formula & symmetry & functional & result \\
\hline
H$_8$N$_2$ClF & F$\bar{4}$3m & DFT-HSE06 & density 1.567 g/cm³; mean distance to the nearest neighbour 1.212 Å; lattice constant a 7.268 Å; mean distance from F to its 4 nearest neighbours 2.113 Å; mean distance from Cl to its 4 nearest neighbours 2.117 Å \\
WSSe & Pnma & rVV10 & hole mass (harmonic mean over directions) 0.809 m_e \\